When Ba20Bi3Sc8O28 (P4/mmm) is calculated with r²SCAN, the surface energy of the most stable facet and termination is 0.49 J m-2 and the work function ϕ of the energetically favoured termination of the easiest-to-form crystal face is 1.26 eV.
When Co2GaO6 (P42/mnm) is calculated with r²SCAN, the shear modulus G is 81 GPa and the Young modulus is 219 GPa.
We ran r²SCAN on orthorhombic Ba1 Ca1 Cs4 H8 (Cmmm, no. 65) and found that its volume is 26.3 Å3/atom.
We ran r²SCAN on cubic Al1 Mn1 Rh2 (Fm-3m, no. 225) and found that its shear modulus G is 94 GPa and its Young modulus is 243 GPa.
When tetragonal Ba1 Mg4 Si2 (P4₂/mnm, no. 136) is calculated with r²SCAN, the mean formation energy of a set of vacancies is 1.21 eV.
We ran r²SCAN on orthorhombic Ga1 In1 S2 (Pmn2₁, no. 31) and found that its volume is 23.1 Å3/atom.
When monoclinic Mg4 O10 Ti3 (C2/c, no. 15) is calculated with HSE06, the magnetization M is 0.00 μ_B/atom.
We ran the study of doping limits (r2SCAN, against HSE06's band edges) on ZnAl3SnP5 (P1) and found that its p-type pinning energy relative to the VBM is 0.64 eV, its n-type doping limit below the CBM is 0.59 eV and its lesser of the p-type doping limit above E_V and the n-type doping limit below E_C is 0.59 eV.
We ran r2SCAN+rVV10 on La2AsN (R-3m) and found that its magnetization M is 0.00 μ_B/atom.
We ran HSE06 on Mg2FeRu3Os2Si8 (P-1) and found that its theoretical band gap including spin-orbit coupling is 0.39 eV.
We ran r2SCAN+U on tetragonal O6 Ta1 V2 (P4₂/mnm, no. 136) and found that its largest site-resolved magnetic moment is 1.46 Bohr magnetons, its magnetisation μ_0M is 0.37 T and its FM stabilisation energy against the most favourable competing order is 5 meV per magnetic atom.
When a (131)-oriented orthorhombic Ac1 Ge1 Pb1 surface (Cmcm, no. 63) is calculated with r²SCAN, the E_surf is 0.61 J m-2.